1. Rb4PbBr6 (space group No. 167), Ga_Pb, 1 in 4: HSE06 unit cell dimension a 13.46 angstrom, lattice constant c 16.62 angstrom, average bond length at the dopant site (6 nearest neighbors) 2.805 angstrom, lattice volume change on a per-atom basis -1.407 %